Calculated properties

At the MACE-MPA-0 (machine-learned potential) level, the AgO (101) surface (space group P42/mmc) (8.3 Å film) shows a surface energy of 0.40 J/m2. According to r²SCAN+D3(BJ), a 2D slab of CdI2-type SnSe2 (5 layers) has an ionization potential of 6.14 eV. According to PET-OMAD-S (machine-learned potential), In2PSb (space group R3m) (remark: without LO-TO splitting) has a highest zone-center phonon of 292 cm-1. At the HSE06@PBE level, the (100) surface of InGaAlAs3 (space group Imm2) (4.1 Å film) shows a theoretical smallest direct gap of 2.138 eV. At the PBE0@PBE level, a 2D slab of HfSSe (space group P-3m1) (1 layer) shows a theoretical band gap of 2.23 eV. At the DFT-r2SCAN level, Cs3P2Br4Cl5 (space group P1) shows a density of 3.516 g/cm³, a mean distance to the nearest neighbour of 2.635 Å, a lattice constant a of 7.522 Å, a lattice constant b of 7.563 Å, a lattice constant c of 9.151 Å and a mean distance from Cl to its nearest neighbour of 2.326 Å. At the PET-MAD-S 1.6 (machine-learned potential) level, PbSiGe2 (space group R3m) shows an elastic constant C44 of 25.89 GPa. According to HSE06@PBE, the InGa2P3 (10-10) surface (space group P63mc) (10.2 Å film) has an ionization potential of 5.46 eV. At the DFT-r2SCAN level, the Zr3Ta2C5 (100) surface (space group R-3m) (5.6 Å film) shows a density of states within about 0.2 eV of the Fermi level of 0.803 states/eV per atom. According to DFT-PBEsol, the B1 GeC (001) surface (6.5 Å film) (remark: doubtful) has a density of states within about 0.2 eV of the Fermi level of 0.448 states/eV per atom. According to DFT-PBEsol, a neutral Bi vacancy in a sheet of BiInBr6 (under +2.4% of biaxial strain in its plane, 32-atom cell) has an ionization potential of 6.89 eV. Experiment gives HfSe2 (P-3m1) a band gap of 1.13 eV (n-type). According to PBE+D3(BJ), a 2D slab of 1T-HfSe2 (1 layer) has a theoretical band gap of 0.52 eV. According to DFT-PBE, the (0001) surface of 4H-Ge (space group P63/mmc) (6.7 Å film, hydrogen-capped) has an ionization potential of 4.67 eV. At the DFT-PBEsol level, Ba3SrF8 (space group Pm-3m) shows a longitudinal speed of sound in a polycrystal of 4.559 km/s, a transverse speed of sound in a polycrystal of 2.375 km/s and an elastic Debye temperature of 299.8 K. According to DFT-PBE, the InAlS3 (11-20) surface (space group R3c) (9.4 Å film) has a theoretical band gap of 1.36 eV. At the DFT-PBEsol level, the ordered PdGe0.5Si0.5 (100) surface (space group Pmn21) (6.9 Å film) shows a mean distance to the nearest neighbour of 2.409 Å, a distance between the film's outermost nuclei of 5.203 Å and a shortest distance between two atoms of 2.348 Å.